Computed values

| formula | space group | theory | net magnetization [μ_B/atom] |
|---|---|---|---|
| K2Eu(CO3)2 | R-3m | DFT (r2SCAN) | 0.64 |
| TlReF6 | R-3m | DFT (r2SCAN) | 0.25 |
| Ni<sub>4</sub>PdPt<sub>4</sub> | I4/mmm | DFT (r2SCAN) | 0.53 |
| SnCuTi4C2 | P-6m2 | DFT (r2SCAN) | 0.09 |
| Rb<sub>2</sub>MnSnI<sub>6</sub> | R-3 | r2SCAN+U+rVV10 | 0.00 |
| Mn<sub>3</sub>Ti<sub>3</sub>Sn<sub>2</sub>O<sub>16</sub> | Cm | r2SCAN+U | 0.00 |
| La6Sn2N | Fm-3m | DFT (r2SCAN) | 0.00 |
| ZrVSi<sub>2</sub>O<sub>7</sub> | C2 | r2SCAN+U | 0.00 |
| K<sub>3</sub>Na<sub>3</sub>MnI<sub>8</sub> | R-3m | r2SCAN+U+rVV10 | 0.00 |
| NaIrF5 | C2/c | DFT (r2SCAN) | 0.00 |
| CoIr<sub>5</sub>Ga<sub>6</sub> | Cmmm | DFT (r2SCAN) | 0.08 |
| NpO<sub>2</sub>(CO<sub>3</sub>) | Imm2 | r2SCAN+rVV10 | 0.00 |
| ScUSe3 | Cmcm | DFT (r2SCAN) | 0.00 |
| Sc<sub>6</sub>Se<sub>2</sub>S | P2<sub>1</sub>/c | DFT (r2SCAN) | 0.00 |
| Y<sub>5</sub>Cu<sub>2</sub>Au | I4/mcm | DFT (r2SCAN) | 0.19 |
| Y<sub>11</sub>Co<sub>4</sub>Zn<sub>9</sub> | Cmmm | DFT (r2SCAN) | 0.06 |